Computed values

We ran ωB97X-D3(BJ) on the gas-phase abstraction NbH3Cp2 + O → NbH2Cp2 + OH and found that its length of the newly formed O–H bond in the second product is 0.98 Å, its Mayer's bond order for the new oxygen-hydrogen bond in the second-listed product is 0.99 and its q(O) (Hirshfeld, second product) is -0.17 e.
We ran ωB97X-D3(BJ) on the RC for gas-phase oxidative addition of CH₃OH at Ir(Me-amd)(CO) (→ IrH(Me-amd)(CH₃O)(CO)) (singlet; Me-amd: N,N'-dimethylacetamidinate) and found that its scissile O–H bond distance is 0.97 Å, its Mayer bond order of the O–H bond broken in the reaction is 0.94, its r_Ir–O (bond formed during the reaction) is 2.15 Å, its Mayer bond order for the iridium–oxygen bond established in the course of the reaction is 0.32, its r_Ir–H (bond formed during the reaction) is 2.59 Å and its Mayer bond order for the iridium–hydrogen bond established in the course of the reaction is 0.00.